Compound	Symmetry	Functional	Remark	Result
TiNbGe4	F222, orthorhombic	LDA	-	N(E) within ~0.2 eV of EF 0.335 states/eV per atom
MgP2O6	C2/m	r²SCAN	doubtful	harmonic average of the effective mass of holes over crystal directions 1.909 m_0
TlZrS2Cl	P21/m, monoclinic	BEEF-vdW	-	E_form -1.43 eV/atom
MgSb2	Immm, orthorhombic	r²SCAN+SOC	doubtful: it includes the strain energy of another functional's geometry	E_form -0.12 eV/atom
La4Au2O	I4/mmm, tetragonal	PBEsol	-	volume per atom 26.0 Å³ per atom
Ca4Mg4SnGe3	I4mm, tetragonal	HSE06	-	theoretical bandgap 0.39 eV
Sc3Ru2Au	P4/mmm, tetragonal	HSEsol	-	volume per atom 16.7 Å³ per atom
MoWGe2Si2	C2/m, monoclinic	LDA	-	E_form -0.27 eV/atom